DFT results

Crystal  Space group  Case  Functional  Remark  Result
rhombohedral Ga7Cs  R-3m  valence-band holes  r2SCAN + spin-orbit coupling  The undoped crystal's own electrons and holes change the coefficient by 10 μV/K or more up to 10²⁰ per cm³ at 300 K, up to 10²⁰ at 600 K and up to 10²⁰ at 900 K, and the second set's often at heavier doping and lower temperature too. Those values, of which some even have their sign reversed, hang on the overlap, and on giving electrons and holes the same relaxation time. r2SCAN can close a real gap. HSE06 gives these bands no gap  Seebeck coefficient S at T = 300 K and doping concentration 1e+18 cm⁻³ -28 μV K⁻¹; Seebeck coefficient S at T = 300 K and doping concentration 1e+19 cm⁻³ -28 μV K⁻¹; Seebeck coefficient S at T = 300 K and doping concentration 1e+20 cm⁻³ -30 μV K⁻¹; Seebeck coefficient S at T = 300 K and doping concentration 1e+21 cm⁻³ 1 μV K⁻¹
Ag2SnSiTe4  Fmm2  electrons  HSE06 + spin-orbit coupling  -  Seebeck coefficient S at T = 300 K and doping concentration 1e+18 cm⁻³ -303 μV K⁻¹; Seebeck coefficient S at T = 300 K and doping concentration 1e+19 cm⁻³ -128 μV K⁻¹; Seebeck coefficient S at T = 300 K and doping concentration 1e+20 cm⁻³ -41 μV K⁻¹
monoclinic TiSrSiO5  C2/c  valence-band holes  r2SCAN + spin-orbit coupling  -  Seebeck coefficient S at T = 300 K and doping concentration 1e+18 cm⁻³ 696 μV K⁻¹; Seebeck coefficient S at T = 300 K and doping concentration 1e+19 cm⁻³ 498 μV K⁻¹; Seebeck coefficient S at T = 300 K and doping concentration 1e+20 cm⁻³ 305 μV K⁻¹; Seebeck coefficient S at T = 300 K and doping concentration 1e+21 cm⁻³ 139 μV K⁻¹
double perovskite MgBa2TeO6  -  free carriers (electrons)  r2SCAN + spin-orbit coupling  -  Seebeck coefficient S at T = 300 K and doping concentration 1e+18 cm⁻³ -367 μV K⁻¹; Seebeck coefficient S at T = 300 K and doping concentration 1e+19 cm⁻³ -180 μV K⁻¹; Seebeck coefficient S at T = 300 K and doping concentration 1e+20 cm⁻³ -53 μV K⁻¹
rhombohedral P2TeSe6  R3  valence-band holes  r2SCAN + spin-orbit coupling  The undoped crystal's own electrons and holes change the coefficient by 10 μV/K or more up to 10¹⁸ per cm³ at 900 K, and the second set's often at heavier doping and lower temperature too. Those values hang on the gap, and on giving electrons and holes the same relaxation time. r2SCAN usually makes a gap too narrow. HSE06 gives these bands a gap of 1.58 eV  Seebeck coefficient S at T = 300 K and doping concentration 1e+18 cm⁻³ 652 μV K⁻¹; Seebeck coefficient S at T = 300 K and doping concentration 1e+19 cm⁻³ 454 μV K⁻¹; Seebeck coefficient S at T = 300 K and doping concentration 1e+20 cm⁻³ 260 μV K⁻¹; Seebeck coefficient S at T = 300 K and doping concentration 1e+21 cm⁻³ 100 μV K⁻¹
tetragonal CuSrSeF  P4/nmm  valence-band holes  HSE06 + spin-orbit coupling  -  Seebeck coefficient S at T = 300 K and doping concentration 1e+18 cm⁻³ 546 μV K⁻¹; Seebeck coefficient S at T = 300 K and doping concentration 1e+19 cm⁻³ 349 μV K⁻¹; Seebeck coefficient S at T = 300 K and doping concentration 1e+20 cm⁻³ 168 μV K⁻¹; Seebeck coefficient S at T = 300 K and doping concentration 1e+21 cm⁻³ 64 μV K⁻¹
AgZnAlF6  P-31c  electrons  r2SCAN + spin-orbit coupling  -  Seebeck coefficient S at T = 300 K and doping concentration 1e+18 cm⁻³ -412 μV K⁻¹; Seebeck coefficient S at T = 300 K and doping concentration 1e+19 cm⁻³ -220 μV K⁻¹; Seebeck coefficient S at T = 300 K and doping concentration 1e+20 cm⁻³ -71 μV K⁻¹
hexagonal YBaGe4N7  P63mc  valence-band holes  r2SCAN + spin-orbit coupling  -  Seebeck coefficient S at T = 300 K and doping concentration 1e+18 cm⁻³ 716 μV K⁻¹; Seebeck coefficient S at T = 300 K and doping concentration 1e+19 cm⁻³ 518 μV K⁻¹; Seebeck coefficient S at T = 300 K and doping concentration 1e+20 cm⁻³ 320 μV K⁻¹; Seebeck coefficient S at T = 300 K and doping concentration 1e+21 cm⁻³ 123 μV K⁻¹